Computed values

Crystal & System & Method & Remark & C_Q(¹⁷O) [MHz] \\
\hline
InGaZnO$_4$ in a low-density amorphous state at 5.53 g/cm³ & O atom (bonded to 1 In, 1 Ga and 1 Zn; 3.50 Å from the defect) at an O vacancy holding two H (charge 0; as two H on metals; the missing O was bonded to 4 In; nearest metals In at 2.1 Å, In at 2.3 Å, In at 2.3 Å, In at 2.5 Å and Zn at 3.5 Å) & LAK on r²SCAN geometries & such values missed their lab check; a learned potential made the glass; the structure isn't a minimum in HSE06 & 5.29 \\